Calculated properties

We ran LAK on r²SCAN geometries on an O atom (bonded to 2 Ga and 1 Zn; 3.02 Å from the defect) at an O vacancy (charge 0; the missing O was bonded to 1 In, 2 Ga and 1 Zn; nearest metals In at 1.4 Å, Ga at 1.8 Å, Zn at 2.5 Å, Ga at 2.5 Å and Ga at 3.5 Å) in amorphous InGaZnO_x (In/Ga/Zn molar ratio 1/2/1) (remark: such values missed their lab check; a learned potential made the glass) and found that its oxygen-17 quadrupolar coupling C_Q is 4.19 MHz.
When an O atom (bonded to 1 In, 1 Ga and 2 Zn at 1.88 to 2.18 Å) in amorphous InGaZnO4 (defect-free, quenched sample 3) is calculated with LAK on r²SCAN geometries (remark: such values missed their lab check; a learned potential made the glass), the oxygen-17 quadrupolar coupling C_Q is -3.16 MHz.